Formula  Method  Remark  log10 k_des(200 °C) in s⁻¹  log10 k_des(300 °C) in s⁻¹  log10 k_des(400 °C) in s⁻¹
Al(CH3)I2 on the (111) surface of molybdenum  detailed balance with unit sticking on rev-vdW-DF2  this method missed its lab check on binding energies  -24.1  -16.8  -11.6
C6H6* on the Si-terminated hexagonal MoSi2(10-11) surface  detailed balance with unit sticking on optB88-vdW//rev-vdW-DF2  the same calculation in rev-vdW-DF2 missed its lab check on binding energies  9.3  10.2  10.8